Simulation summary

crystal & symmetry & functional & result \\
\hline
Ni2YGe3 & I4/mmm & DFT (r2SCAN) & electrical resistivity of a square nanowire 8 nm wide at 300 K (r2SCAN, with any SOC correction) 38.9 μΩ-cm; r2SCAN Drude scattering time τ of electrons at 300 K, including any SOC correction 8.3 fs; Ziman resistivity ρe-ph at T = 77 K (r²SCAN plus SOC correction, if any) 5.25 μΩ-cm; r2SCAN plasma frequency 4.35 eV; d ln ρe-ph/dT at T = 300 K (r2SCAN, SOC-corrected where applicable) 0.358 % per K; r2SCAN electrical resistivity anisotropy ratio (max/min, including any SOC correction) 1.66 \\
ScBi2S4Br & Pnma & r2SCAN+rVV10 & crystallographic density Dx 5.46 g/cm3; energy above the convex hull of competing phases 44 meV per atom; cohesive energy of the solid 3.92 eV/atom \\